DFT results

gaseous Ti(NEtMe) (name: (ethylmethylamido)titanium) was studied in ωB97M-V without VV10//ωB97X-D3(BJ) (remark: a ground state's spin is unsure), where its μ equals 0.43 D. Within DFT-r2SCAN, the asymmetric Σ75 CSL boundary (3 -4 0)/(2 -11 10) (52.2°) with S solute atoms in BCC Mo (lowest-energy configuration from the search, coverage 5.37 nm⁻²) (remark: not checked against measurements; the solute changed the boundary's structure; a lower structure may exist) is found to have an average segregation energy per solute atom, referenced to the solute's most stable site in bulk Mo (negative = bound) of -2.73 eV. Within DFT-HSE06, charge-compensated Y/Ga co-doped polar orthorhombic ZrO2 (Pca2_1) with Y on 6.25% and Ga on 6.25% of cation sites and vacancies on 3.12% of O sites (zero external stress, one Zr28Y2Ga2O62 SQS supercell, one domain, index 1 for the long axis and 3 for the polar axis, pointing along P relative to fluorite) (remark: not checked against measurements; the polar phase is strongly distorted; functionals disagree widely) is found to have a stress-form piezoelectric constant (e33) of -1.28 C/m². Within RPBE, Ge_2Si≡Ge• near SiO2 on relaxed Si0.25Ge0.75(001) (0.5 Å into the Si0.25Ge0.75 from interface 2, total charge 0, reaction: Ge• + H2 → Ge-H + H) (remark: one path at one site in one model; the released atom ends up bonded, not free; more than one step, with one saddle converged; the same calculation in HSE06 missed its lab check) is found to have a transition-state energy, E_TS, with the bare neutral dangling bond and H2 in the gas phase as the energy zero of 1.80 eV.